Calculated properties

r²SCAN with half a core hole predicts that an O atom (neighbours Ga at 1.82 Å (which has 4 O), Ga at 1.87 Å (5 O), Zn at 2.01 Å (5 O); 3.31 Å from the defect) at an O vacancy (charge +2; the missing O was bonded to 1 In, 1 Ga and 1 Zn; nearest metals In at 2.4 Å, Zn at 2.4 Å, Ga at 3.2 Å, Ga at 3.3 Å and In at 3.4 Å) in amorphous 1:3:2 indium-gallium-zinc oxide (remark: such values missed their lab check; a learned potential made the glass; includes a lasting rearrangement of the glass) has a defect-induced shift of the same atom's O K-edge onset of -0.53 eV and a shift in the center of gravity of the O K-edge absorption relative to the same atom without the defect of 0.14 eV. RPBE + defect scattering theory predicts that Al on Ru's site in Ru (P63/mmc) has an average residual resistivity per at.% over crystal directions, dilute limit of 7.13 μΩ cm per at.%. CCSD(T)//ωB97X-D3(BJ) gives the gas-phase dissociation PO(OMe) → PO + OCH3 (remark: not checked against measurements) a dissociation energy at 0 K of 4.32 eV. DFT-r2SCAN predicts that an In atom (bonded to 6 O; 3.47 Å from the defect) at interstitial H (charge -1; as H on metal; nearest metals Zn at 1.6 Å, Zn at 1.7 Å, Ga at 2.7 Å, In at 2.9 Å and In at 3.3 Å) in amorphous InGaZnO4 cooled from the melt at 3 K/ps (remark: not checked against measurements; a learned potential made the glass; usually not the lowest form at this charge; without the cell's charged background, about 0.2 eV higher per unit of positive charge; with the core hole its sign may differ) has an initial-state ΔBE(In 1s) vs. the In mean in the defect-free film of -0.34 eV and an initial-state contribution to the In 1s binding energy shift, referenced to the same atom with no defect present of -0.15 eV. ωB97M-V//r²SCAN+rVV10 gives the reaction O-H* + HfCp(NMe2)3 → O-Hf(C5H5)(NMe2)2* + HNMe2 (HfCp(NMe2)3 = (cyclopentadienyl)tris(dimethylamido)hafnium) at a full inhibitor layer of butyltrihydroxysilane (bound by Si(nBu)(OH)3 + H* → SiC4H11O2* + H2O; 2.8 per nm²) on a-SiO2 (4.1 OH/nm²) (1.45 nm² cell) (remark: not checked against measurements; one patch of a glass that a learned potential made; the separated products may be too high; the slab has a lower form) a ΔE_rxn (separated reactants → separated products) of -0.49 eV. one-shot HSE06 on r²SCAN+rVV10 orbitals and geometries gives a free-standing (001) film of 6 cation layers cut from polar orthorhombic (Pca21) Hf0.5Zr0.5O2 (polar axis c, Hf and Zr in alternate planes, with 1 HF taken up on each face per 26 Å² cell, faces named by its polarization as cut) (remark: not checked against measurements; the film left that phase as it relaxed, and what it became depends on the search; rough, as the bare film leaves this phase) a reaction energy per HF taken up by the bare film (negative if exothermic) of -1.759 eV. r²SCAN-D4//ωB97X-D3(BJ) gives the complex of ScBr2I with AlBrI2 formed when ScBr3 and AlI3 exchange ligands in the gas phase (singlet) (remark: not checked against measurements) a ΔH(298 K) relative to separated reactants of -143.3 kJ/mol. r²SCAN+rVV10 gives the reaction Ru(tmm)(CO)3 → Ru(tmm)(CO)2* + CO (Ru(tmm)(CO)3 = tricarbonyl(trimethylenemethane)ruthenium) on NH2/OH/NH-terminated amorphous Si2N2O (1.7, 3.4 and 3.4 groups/nm², respectively) (1.18 nm² cell) (remark: not checked against measurements; its edge-sharing tetrahedra may be unusually reactive; one patch of a glass that a learned potential made; the slab has a lower form) an adsorbed-product state energy with respect to the isolated reactants of 0.55 eV, a ΔE_rxn (separated reactants → separated products) of 0.80 eV and a desorption energy E_des of the gas-phase product of 0.25 eV.